Compound; System; Method; Remark; Result
gas-phase reaction CH3N(CH3)CH2CH2NCH2 → HN(CH3)2 + CH2CHNCH2; -; r2SCAN-D4//PBE0-D3(BJ); not checked against measurements; reaction enthalpy at 298 K 60.6 kJ/mol
low-density non-crystalline InGaZnO4 (mass density 4.75 g/cm³); "O atom (bonded to 2 In and 2 Zn; 2.97 Å from the defect) at an O vacancy (charge +2; the missing O was bonded to 1 In and 3 Zn; nearest metals In at 2.0 Å, Zn at 2.0 Å, Zn at 2.3 Å, Zn at 3.1 Å and Zn at 3.2 Å)"; HSE06 on r2SCAN geometries; "such values missed their lab check; a learned potential made the glass; the sign means little, as η is near 1"; quadrupole coupling C_Q of ¹⁷O 2.66 MHz